[r²SCAN] monoclinic Ba₃NiRu₂Ir₃Sb₄As₂ in C2, monoclinic: mean atomic volume = 23.8 Å³/atom
[GGA-PBEsol] WAu in Pm-3m: mean atomic volume = 16.4 Å³/atom